Calculated properties

gamma′-Cu3Al, -0.5% isotropic strain within the (010) plane
functional: EAM (force field)
E_strained − E_unstrained: 0.411 meV per atom
average in-plane normal stress (+ tensile, − compressive): -1.045 GPa

orthorhombic Rh3AgB4 in Pmm2, uniaxial strain ∥ [001]: +0.5%
functional: PET-OMAD-S (machine-learned potential)
remark: doubtful: it relaxed to a cell whose proportions differ from the given one's by over 8%
E_strained − E_unstrained: 0.204 meV per atom
uniaxial stress (tension positive): 1.115 GPa

wurtzite boron nitride, -1.5% isotropic strain within the (0001) plane
functional: PET-OMat-S (machine-learned potential)
E_strained − E_unstrained: 9.573 meV per atom
average in-plane normal stress (+ tensile, − compressive): -17.36 GPa

monoclinic IrCoNi2Si4 in Pm, -1.2% isotropic strain within the (001) plane
functional: GFN1-xTB (tight binding)
remark: doubtful: it relaxed to a cell whose proportions differ from the given one's by over 8%
E_strained − E_unstrained: 2.148 meV per atom
average in-plane normal stress (+ tensile, − compressive): -2.410 GPa

MnPTe3, ultrathin sheet, in-plane strain: -3%, biaxial
functional: SevenNet-0 (machine-learned potential)
E_strained − E_unstrained: 7.834 meV per atom
avg. in-plane σ2D (tension > 0): -1.105 N/m

monoclinic Fe6Co in C2/m, uniaxial strain ∥ [001]: -0.5%
functional: MEAM (force field)
E_strained − E_unstrained: 0.281 meV per atom
uniaxial stress (tension positive): -1.548 GPa

NbW2Ge3Si3 in I4mm, -1% biaxial strain in the (100) plane
functional: r²SCAN
remark: doubtful
E_strained − E_unstrained: 3.316 meV per atom

tetragonal Nb5Ge3 in I4/mcm, -1% isotropic strain within the (001) plane
functional: MACE-MPA-0 (machine-learned potential)
E_strained − E_unstrained: 3.856 meV per atom
average in-plane normal stress (+ tensile, − compressive): -3.723 GPa

8H-zinc monosulfide in P63mc, uniaxial strain ∥ [0001]: +1%
functional: SevenNet-l3i5 (machine-learned potential)
E_strained − E_unstrained: 0.659 meV per atom
uniaxial stress (tension positive): 1.046 GPa

monoclinic Pb3CdSe4 in C2/m, +3% equibiaxial strain in (100), other strain components zero
functional: rSCAN
E_strained − E_unstrained: 17.11 meV per atom
average in-plane normal stress (+ tensile, − compressive): 3.060 GPa

WC-type niobium(III) nitride, +3% isotropic strain within the (0001) plane
functional: MACE-MPA-0 (machine-learned potential)
E_strained − E_unstrained: 44.60 meV per atom
average in-plane normal stress (+ tensile, − compressive): 20.79 GPa

tetragonal TiNbO4 in I-4m2, uniaxial strain ∥ [110]: -0.8%
functional: MACE-MPA-0 (machine-learned potential)
E_strained − E_unstrained: 0.344 meV per atom
uniaxial stress (tension positive): -1.109 GPa

NaLiNb2O6 in R3, +2% uniaxial strain along [0001]
functional: GGA-PBEsol
E_strained − E_unstrained: 2.246 meV per atom
uniaxial stress (tension positive): 3.435 GPa

LiNbO3-type lithium metatantalate, +3.6% isotropic strain within the (0001) plane
functional: GGA-PBE
E_strained − E_unstrained: 17.10 meV per atom
average in-plane normal stress (+ tensile, − compressive): 6.814 GPa

monoclinic Ti3V3C2N4 in C2/m, -1.2% isotropic strain within the (001) plane
functional: PET-OMat-S (machine-learned potential)
E_strained − E_unstrained: 4.862 meV per atom
average in-plane normal stress (+ tensile, − compressive): -7.038 GPa

α-lithium aluminium oxide, -1.2% isotropic strain within the (0001) plane
functional: GGA-PBEsol
E_strained − E_unstrained: 4.006 meV per atom
average in-plane normal stress (+ tensile, − compressive): -6.255 GPa